Computed values

Crystal, Symmetry, System, experiment, Theory, Remark, Result
KNaO, P4/nmm, -, -, TPSS, -, volume 17 Å³/atom
CaSn2Se3, Immm, -, -, r2SCAN+D3(BJ), doubtful, mean electronic relative permittivity 15.80; long-wavelength refractive index (mean over directions) 3.975
FeB-type TiSi, Pnma, shear strain of +1.12% between the [100] and [010] directions, "unstrained TiSi (Pnma): band gap 0 eV (metallic, no gap)", DFT-HSE06, -, calculated band gap 0.0 eV
CsCl-type MnPd, -, biaxially strained by +1.2% in the (001) plane, -, MACE-MPA-0 (machine-learned potential), not the ground state; without LO-TO splitting, highest zone-center phonon frequency 184 cm-1
TaMo3Au2, Amm2, -, -, DFT-r2SCAN, -, density of states within about 0.2 eV of the Fermi level 0.667 states/eV per atom
Ba3NiO4, R-3c, uniaxial [11-20] strain of +1.2%, -, DFT-PBEsol, without LO-TO splitting, highest zone-center phonon frequency 599 cm-1
ordered GaTe0.5Se0.5, P-6m2, "+2.4% uniaxial deformation along [11-20], cell otherwise fixed", -, PET-OMAD-S+D3(BJ) (machine-learned potential), without LO-TO splitting, highest zone-center phonon frequency 292 cm-1
CaGa2O4, P2_1, -, "CaGa2O4 (phase not stated): refractive index 1.778 (at 589 nm, greatest principal value)", DFT-PBEsol, -, lowest optical phonon at the zone centre (negative if imaginary) 68.52 cm⁻¹; mean electronic relative permittivity 3.502; long-wavelength refractive index (mean over directions) 1.871
BaLa2Ag, P4mm, -, -, optPBE-vdW, -, formation energy -0.1 eV/atom
Ge3S2Se2Te2, P3m1, using the Hf3S2Se2Te2 cell parameters, -, DFT-HSE06, -, calculated band gap 0.0 eV
CdRuPdIn, F-43m, using the MgRuPdIn cell parameters, -, DFT-HSE06, -, lowest optical phonon at the zone centre (negative if imaginary) 168.0 cm⁻¹
Hf3ZrIn2C2, P3m1, -, -, MACE-MPA-0 (machine-learned potential), -, shear modulus (Hill average) 82.74 GPa; Young's modulus (Hill average) 205.8 GPa; elastic constant C11 245.9 GPa; elastic constant C12 86.40 GPa; elastic constant C13 71.16 GPa; elastic constant C33 253.1 GPa
Sr6TiO8, Fm-3m, -, -, DFT-PBEsol, -, mean electron effective mass 1.07 m_e
CaCdCu4O6, Pmm2, -, -, DFT-r2SCAN, -, lattice constant a 4.039 Å; lattice constant b 10.02 Å; lattice constant c 3.554 Å; density 5.806 g/cm³; longest distance from Cu to its first shell of neighbours 2.023 Å
TaNbGe, I4mm, -, -, SOGGA, -, formation energy -0.3 eV/atom
NbTi2InB, P4/mmm, -, -, DFT-HSE06, -, bulk modulus 154 GPa